{"compound": "InAgY", "space_group": "P6̄m2, No. 187", "method": "r²SCAN", "field gradient Vzz (Y) [×10²¹ V/m²]": -3.06, "field gradient's asymmetry (Y)": 0.00, "field gradient Vzz (Ag) [×10²¹ V/m²]": 13.9, "field gradient's asymmetry (Ag)": 0.00, "field gradient Vzz (In) [×10²¹ V/m²]": 15.5, "field gradient's asymmetry (In)": 0.00}
{"compound": "Fe₂AgKCl₈", "space_group": "P3̄m1, No. 164", "method": "r²SCAN+U+rVV10", "field gradient Vzz (K) [×10²¹ V/m²]": -1.50, "field gradient's asymmetry (K)": 0.00, "quadrupole coupling size (K) [MHz]": 2.19, "highest NQR line (K) [MHz]": 1.09, "field gradient Vzz (Ag) [×10²¹ V/m²]": 0.43, "field gradient's asymmetry (Ag)": 0.64}
{"compound": "PuMnLiO₆", "space_group": "P3̄1c, No. 163", "method": "r²SCAN+U", "field gradient Vzz (Li) [×10²¹ V/m²]": -0.008, "field gradient's asymmetry (Li)": 0.00, "quadrupole coupling size (Li) [MHz]": 0.0074, "highest NQR line (Li) [MHz]": 0.0037, "field gradient Vzz (Mn) [×10²¹ V/m²]": -0.37, "field gradient's asymmetry (Mn)": 0.00}
{"compound": "CdK₂RbCl₅", "space_group": "Immm, No. 71", "method": "r²SCAN+rVV10", "field gradient Vzz (Rb) [×10²¹ V/m²]": 2.08, "field gradient's asymmetry (Rb)": 0.76, "quadrupole coupling size (Rb) [MHz]": 6.73, "highest NQR line (Rb) [MHz]": 3.67, "field gradient Vzz (K) [×10²¹ V/m²]": -1.38, "field gradient's asymmetry (K)": 0.24}
{"compound": "Cu₆Ca₃Si₂", "space_group": "Im3̄m, No. 229", "method": "r²SCAN", "field gradient Vzz (Ca) [×10²¹ V/m²]": 2.70, "field gradient's asymmetry (Ca)": 0.00, "quadrupole coupling size (Ca) [MHz]": 2.67, "highest NQR line (Ca) [MHz]": 0.572, "field gradient Vzz (Cu) [×10²¹ V/m²]": 4.63, "field gradient's asymmetry (Cu)": 0.15}
{"compound": "Rh₅RuSc₆", "space_group": "Cmmm, No. 65", "method": "r²SCAN", "field gradient Vzz (Ru) [×10²¹ V/m²]": -0.87, "field gradient's asymmetry (Ru)": 0.56, "quadrupole coupling size (Ru) [MHz]": 9.73, "highest NQR line (Ru) [MHz]": 2.77}
{"compound": "SrYCuTe2S", "space_group": "Cmcm", "method": "r²SCAN+rVV10", "field gradient Vzz (Cu) [×10²¹ V/m²]": -0.67, "field gradient's asymmetry (Cu)": 0.41, "quadrupole coupling size (Cu) [MHz]": 3.56, "highest NQR line (Cu) [MHz]": 1.83, "field gradient Vzz (Te) [×10²¹ V/m²]": 12.9, "field gradient's asymmetry (Te)": 0.43}
{"compound": "BaCa2Au", "space_group": "Immm", "method": "r²SCAN", "field gradient Vzz (Ba) [×10²¹ V/m²]": -6.65, "field gradient's asymmetry (Ba)": 0.36, "quadrupole coupling size (Ba) [MHz]": 37.9, "highest NQR line (Ba) [MHz]": 19.4, "field gradient Vzz (Ca) [×10²¹ V/m²]": 2.03, "field gradient's asymmetry (Ca)": 0.25}
{"compound": "Pt₆RhMg", "space_group": "P4/mmm, No. 123", "method": "r²SCAN", "field gradient Vzz (Mg) [×10²¹ V/m²]": -0.19, "field gradient's asymmetry (Mg)": 0.00, "quadrupole coupling size (Mg) [MHz]": 0.935, "highest NQR line (Mg) [MHz]": 0.280, "field gradient Vzz (Rh) [×10²¹ V/m²]": 4.16, "field gradient's asymmetry (Rh)": 0.00}
{"compound": "InPt₂Mg₂", "space_group": "Immm, No. 71", "method": "r²SCAN", "field gradient Vzz (Mg) [×10²¹ V/m²]": -1.09, "field gradient's asymmetry (Mg)": 0.40, "quadrupole coupling size (Mg) [MHz]": 5.26, "highest NQR line (Mg) [MHz]": 1.53, "field gradient Vzz (In) [×10²¹ V/m²]": 29.8, "field gradient's asymmetry (In)": 0.56}
{"compound": "NbK₂I₂Br₄", "space_group": "C2/m, No. 12", "method": "r²SCAN+rVV10", "field gradient Vzz (K) [×10²¹ V/m²]": -0.47, "field gradient's asymmetry (K)": 0.36, "quadrupole coupling size (K) [MHz]": 0.689, "highest NQR line (K) [MHz]": 0.352, "field gradient Vzz (Nb) [×10²¹ V/m²]": 10.2, "field gradient's asymmetry (Nb)": 0.19}
{"compound": "Cu₃FrSeS", "space_group": "P3m1, No. 156", "method": "r²SCAN+rVV10", "field gradient Vzz (Se) [×10²¹ V/m²]": 8.59, "field gradient's asymmetry (Se)": 0.00, "field gradient Vzz (S) [×10²¹ V/m²]": 1.79, "field gradient's asymmetry (S)": 0.00, "quadrupole coupling size (S) [MHz]": 3.01, "highest NQR line (S) [MHz]": 1.50}
{"compound": "Ti2Pd3Au4", "space_group": "C2/m", "method": "r²SCAN", "field gradient Vzz (Ti) [×10²¹ V/m²]": -0.88, "field gradient's asymmetry (Ti)": 0.42, "quadrupole coupling size (Ti) [MHz]": 5.27, "highest NQR line (Ti) [MHz]": 1.11}
{"compound": "RbNaTiBr6", "space_group": "P312", "method": "r²SCAN+rVV10", "field gradient Vzz (Br) [×10²¹ V/m²]": 20.8, "field gradient's asymmetry (Br)": 0.07, "quadrupole coupling size (Br) [MHz]": 155, "highest NQR line (Br) [MHz]": 77.7}
{"compound": "MgMoF5", "space_group": "P21/c", "method": "r²SCAN+U", "field gradient Vzz (Mg) [×10²¹ V/m²]": 2.16, "field gradient's asymmetry (Mg)": 0.87, "quadrupole coupling size (Mg) [MHz]": 10.4, "highest NQR line (Mg) [MHz]": 2.81, "field gradient Vzz (Mo) [×10²¹ V/m²]": 8.42, "field gradient's asymmetry (Mo)": 0.21}
{"compound": "U₂MgRb₂Te₆", "space_group": "C2/m, No. 12", "method": "r²SCAN+rVV10", "field gradient Vzz (Rb) [×10²¹ V/m²]": -3.46, "field gradient's asymmetry (Rb)": 0.02, "quadrupole coupling size (Rb) [MHz]": 11.2, "highest NQR line (Rb) [MHz]": 5.59, "field gradient Vzz (Mg) [×10²¹ V/m²]": -0.153, "field gradient's asymmetry (Mg)": 0.94}
{"compound": "Ga₆In₂Mg", "space_group": "P6/mmm, No. 191", "method": "r²SCAN", "field gradient Vzz (Mg) [×10²¹ V/m²]": -0.56, "field gradient's asymmetry (Mg)": 0.00, "quadrupole coupling size (Mg) [MHz]": 2.69, "highest NQR line (Mg) [MHz]": 0.808, "field gradient Vzz (In) [×10²¹ V/m²]": -2.07, "field gradient's asymmetry (In)": 0.00}
{"compound": "AgYAs₂", "space_group": "P4/nmm, No. 129", "method": "r²SCAN", "field gradient Vzz (Y) [×10²¹ V/m²]": 3.35, "field gradient's asymmetry (Y)": 0.00, "field gradient Vzz (Ag) [×10²¹ V/m²]": 0.58, "field gradient's asymmetry (Ag)": 0.00}
{"compound": "Sr3CaY3Se8", "space_group": "R-3m", "method": "r²SCAN+rVV10", "field gradient Vzz (Sr) [×10²¹ V/m²]": 1.91, "field gradient's asymmetry (Sr)": 0.69, "quadrupole coupling size (Sr) [MHz]": 14.1, "highest NQR line (Sr) [MHz]": 2.25, "field gradient Vzz (Ca) [×10²¹ V/m²]": 0.31, "field gradient's asymmetry (Ca)": 0.00}
{"compound": "BiBa₆Po₂I₃", "space_group": "C2/m, No. 12", "method": "r²SCAN+rVV10", "field gradient Vzz (Bi) [×10²¹ V/m²]": 7.41, "field gradient's asymmetry (Bi)": 0.05, "quadrupole coupling size (Bi) [MHz]": 75.6, "highest NQR line (Bi) [MHz]": 12.6, "field gradient Vzz (Po) [×10²¹ V/m²]": 8.07, "field gradient's asymmetry (Po)": 0.02}
{"compound": "L11 AgSbTe₂", "method": "r²SCAN+rVV10", "field gradient Vzz (Ag) [×10²¹ V/m²]": 0.42, "field gradient's asymmetry (Ag)": 0.00, "field gradient Vzz (Sb) [×10²¹ V/m²]": -0.15, "field gradient's asymmetry (Sb)": 0.00, "quadrupole coupling size (Sb) [MHz]": 1.99, "highest NQR line (Sb) [MHz]": 0.598}
{"compound": "Sr2ScReO6", "space_group": "P21/c", "method": "r²SCAN", "field gradient Vzz (Sr) [×10²¹ V/m²]": -2.49, "field gradient's asymmetry (Sr)": 0.58, "quadrupole coupling size (Sr) [MHz]": 18.4, "highest NQR line (Sr) [MHz]": 2.98, "field gradient Vzz (Sc) [×10²¹ V/m²]": -1.79, "field gradient's asymmetry (Sc)": 0.38}
{"compound": "C₆H₁₄N₈NiO₂", "space_group": "P2₁/c, No. 14", "method": "r²SCAN+rVV10", "field gradient Vzz (Ni) [×10²¹ V/m²]": -9.49, "field gradient's asymmetry (Ni)": 0.98, "quadrupole coupling size (Ni) [MHz]": 37.2, "highest NQR line (Ni) [MHz]": 21.4, "field gradient Vzz (O) [×10²¹ V/m²]": -20.9, "field gradient's asymmetry (O)": 0.71}
{"compound": "Rh₂RuNi₂", "space_group": "P3̄m1, No. 164", "method": "r²SCAN", "field gradient Vzz (Ni) [×10²¹ V/m²]": 0.12, "field gradient's asymmetry (Ni)": 0.00, "quadrupole coupling size (Ni) [MHz]": 0.481, "highest NQR line (Ni) [MHz]": 0.241, "field gradient Vzz (Ru) [×10²¹ V/m²]": 1.61, "field gradient's asymmetry (Ru)": 0.00}
{"compound": "PtSrSeO₆", "space_group": "P312, No. 149", "method": "r²SCAN", "field gradient Vzz (O) [×10²¹ V/m²]": -15.4, "field gradient's asymmetry (O)": 0.71, "quadrupole coupling size (O) [MHz]": 9.53, "highest NQR line (O) [MHz]": 2.64}
{"compound": "RuNi₂Zr₃", "space_group": "P4/mmm, No. 123", "method": "r²SCAN", "field gradient Vzz (Ni) [×10²¹ V/m²]": -0.49, "field gradient's asymmetry (Ni)": 0.00, "quadrupole coupling size (Ni) [MHz]": 1.90, "highest NQR line (Ni) [MHz]": 0.951, "field gradient Vzz (Ru) [×10²¹ V/m²]": 0.41, "field gradient's asymmetry (Ru)": 0.00}
{"compound": "Ga₂VTi", "space_group": "P4/mmm, No. 123", "method": "r²SCAN", "field gradient Vzz (Ti) [×10²¹ V/m²]": 2.69, "field gradient's asymmetry (Ti)": 0.00, "quadrupole coupling size (Ti) [MHz]": 16.1, "highest NQR line (Ti) [MHz]": 3.44, "field gradient Vzz (V) [×10²¹ V/m²]": 1.74, "field gradient's asymmetry (V)": 0.00}
{"compound": "PaSeBr₂", "space_group": "P2₁/m, No. 11", "method": "r²SCAN+rVV10", "field gradient Vzz (Se) [×10²¹ V/m²]": 1.31, "field gradient's asymmetry (Se)": 0.46}
{"compound": "SnZn₅Ag₄", "space_group": "Immm, No. 71", "method": "r²SCAN", "field gradient Vzz (Sn) [×10²¹ V/m²]": -2.99, "field gradient's asymmetry (Sn)": 0.00}
{"compound": "GaAuBa", "space_group": "P2₁3, No. 198", "method": "r²SCAN", "field gradient Vzz (Ba) [×10²¹ V/m²]": -2.74, "field gradient's asymmetry (Ba)": 0.00, "quadrupole coupling size (Ba) [MHz]": 15.6, "highest NQR line (Ba) [MHz]": 7.82, "field gradient Vzz (Ga) [×10²¹ V/m²]": 8.71, "field gradient's asymmetry (Ga)": 0.00}
{"compound": "AuAgBa₄O₆", "space_group": "Cmcm, No. 63", "method": "r²SCAN", "field gradient Vzz (Ag) [×10²¹ V/m²]": -20.0, "field gradient's asymmetry (Ag)": 0.17}
{"compound": "SnInY", "space_group": "P3m1, No. 156", "method": "r²SCAN", "field gradient Vzz (Sn) [×10²¹ V/m²]": 1.79, "field gradient's asymmetry (Sn)": 0.00}